- VNiSi2 (space group Immm): DFT-r2SCAN density 5.67 g/cm³, ΔE vs. competing phases 54 meV/atom, cohesive energy per atom 5.14 eV per atom, DOS(EF) 0.29 per eV per atom
- WMn2Fe2Ge (space group Amm2): r2SCAN+rVV10 density 10.26 g/cm³, ΔE vs. competing phases 140 meV/atom, cohesive energy per atom 4.84 eV per atom, DOS(EF) 0.63 per eV per atom
- SnNbF6 (space group P-3): r2SCAN+rVV10 density 4.37 g/cm³, ΔE vs. competing phases 40 meV/atom, cohesive energy per atom 4.90 eV per atom, DOS(EF) 0.00 per eV per atom
- TiTa3WB5O20 (space group Imm2): DFT-HSE06 density 7.37 g/cm³, ΔE vs. competing phases 34 meV/atom